rev-vdW-DF2 with HSE06 band edges gives an In-on-Mg substitution in MgZnO2 in Pmc21 (an ordered alloy, with the pure elements as reservoirs) (remark: not checked against measurements) a formation energy (E_F = E_g/2) of 2.27 eV and a q minimizing the formation energy E_f(q) at E_F = E_g/2 above the VBM of 1 e.
ωB97X-D3(BJ) predicts that the transition state (TS) of NiCl2 + N2O → NiOCl2 + N2, a gas-phase oxygen transfer (quintet path) has an absolute frequency of the imaginary mode of 418 cm-1, an overall charge on the first reactant's atoms by Hirshfeld (stockholder) partitioning of -0.17 e and a net spin population on the first reactant fragment of 2.03.
rev-vdW-DF2 with HSE06 band edges predicts that Be on Ti's site in Pb2ZrTiO6 in R3m (with the pure elements as reservoirs) (remark: not checked against measurements) has a formation energy (E_F = E_g/2) of 3.66 eV and a q minimizing the formation energy E_f(q) at E_F = E_g/2 above the VBM of -2 e.
rev-vdW-DF2 with spin-orbit coupling predicts that parallel (P) GaSe-type AlS on PtS2, stacked AbC AbbA from bottom to top (sites lettered from the bottom, anions in capitals, strained to a common lattice) (remark: not checked against measurements) has an E_VBM relative to the top-surface vacuum level, at k = Γ + 0.30(K − Γ) of -5.946 eV, a layer-resolved VBM weight (layer 1, numbered bottom to top) of 72 %, a layer-resolved VBM weight (layer 2, numbered bottom to top) of 28 %, an E_C − E_vac (vacuum above, CBM at k = Γ + 0.46(M − Γ)) of -4.511 eV, a wavefunction weight on layer 1 from the bottom at the conduction band edge E_c of 97 % and a wavefunction weight on layer 2 from the bottom at the conduction band edge E_c of 3 %.
HISS gives the complex formed by the O vacancy and a Mg-on-Hf substitution in HfZrO4 (HZO) in Pc (on the O site with 2 Hf + 1 Zr neighbours at a mean 2.11 Å, net spin 0 μB at charge 0 and 1 μB at charge -1) (remark: such values missed their lab check) a photon energy of vertical emission on electron capture at charge 0, if radiative of 0.23 eV and an E_opt (vertical), electron photoionization to the conduction band from charge -1 of 2.64 eV.
HSE06 on r2SCAN+rVV10 geometries gives a one-layer AgScP2Se6 sheet adopting the CuInP2S6 structure (relaxed from a polar start, dipole pointing up) (remark: not checked against measurements; it has no polar well) an out-of-plane electrostatic potential difference Δφ, vacuum above minus below of 0.002 V.
r2SCAN-D4//rev-vdW-DF2 gives solid Ga(CH2SiMe3)3 (CH2SiMe3 has SMILES C[Si](C)(C)[CH2-]) (molecular crystal, space group P-1, 2 formula units per primitive cell, hypothetical packing copied from the In analogue) (remark: the same calculation in rev-vdW-DF2 missed its lab check on differences between like compounds) an enthalpy of sublimation at 298 K of 91.5 kJ/mol.
ωB97M-V//ωB97X-D3(BJ) predicts that gaseous SbH(OtBu) (name: (tert-butoxo)hydridoantimony) (remark: not checked against measurements) has an adiabatic ionisation energy of 7.42 eV.